Crystal	Space group	System	Method	Remark	Result
monoclinic gallium(III) oxide	-	P interstitial defect (Pᵢ)	r²SCAN, against HSE06's band edges	-	donor CTL below the CB minimum 0.91 eV; acceptor level above the VBM 3.27 eV; deepest defect level measured from the nearest band edge 1.54 eV
In₄SnSe₄	Pa3̄	Li interstitial defect (Liᵢ)	a hydrogen-like model (on r²SCAN's band mass)	a hydrogen-like estimate	donor CTL below the CB minimum 0.01 eV; deepest defect level measured from the nearest band edge 0.01 eV
MgSiO3	Pbcn	interstitial S	r²SCAN, against HSE06's band edges	-	donor CTL below the CB minimum 4.72 eV; acceptor level above the VBM 3.92 eV; deepest defect level measured from the nearest band edge 2.71 eV
orthorhombic bismuth tantalate	-	Sb-on-Bi substitution (Sb_Bi)	r²SCAN, against HSE06's band edges	-	donor CTL below the CB minimum 3.39 eV
Sr2SnO4	Cmce	interstitial Se	r²SCAN, against HSE06's band edges	-	donor CTL below the CB minimum 2.72 eV; acceptor level above the VBM 3.44 eV; deepest defect level measured from the nearest band edge 1.89 eV
Ag2MgGeO4	I-4	interstitial H	a hydrogen-like model (on r²SCAN's band mass)	a hydrogen-like estimate	donor CTL below the CB minimum 0.05 eV; deepest defect level measured from the nearest band edge 0.05 eV
lanthanum gallium garnet	Ia3̄d	P interstitial defect (Pᵢ)	r²SCAN, against HSE06's band edges	-	donor CTL below the CB minimum 0.94 eV; acceptor level above the VBM 3.83 eV; deepest defect level measured from the nearest band edge 2.34 eV
ν-DyBO3	P-1	interstitial Be	r²SCAN, against HSE06's band edges	4f levels left out	donor CTL below the CB minimum 2.37 eV; acceptor level above the VBM 5.76 eV; deepest defect level measured from the nearest band edge 2.37 eV
ordered Ga₀.₇₅Al₀.₂₅N	Pm	Pd-on-Al substitution (Pd_Al)	r²SCAN, against HSE06's band edges	-	donor CTL below the CB minimum 2.75 eV; acceptor level above the VBM 2.28 eV; deepest defect level measured from the nearest band edge 1.44 eV
AgGaTeS	Cc	Cr on Ga's site	r²SCAN+rVV10, against HSE06's band edges	-	donor CTL below the CB minimum 1.36 eV; acceptor level above the VBM 0.99 eV; deepest defect level measured from the nearest band edge 0.64 eV; peak emission energy E_em of the defect 0.81 eV; defect capture barrier E_b (classical) 0.93 eV
CuAu-ordered In₀.₅Ga₀.₅Sb	-	P interstitial defect (Pᵢ)	a hydrogen-like model (on r²SCAN+rVV10's band mass)	a hydrogen-like estimate	donor CTL below the CB minimum 0.00 eV; deepest defect level measured from the nearest band edge 0.00 eV
β-tin(II) sulfide	Cmcm	Zn interstitial defect (Znᵢ)	r²SCAN+rVV10, against HSE06's band edges	-	donor CTL below the CB minimum 0.10 eV; deepest defect level measured from the nearest band edge 0.10 eV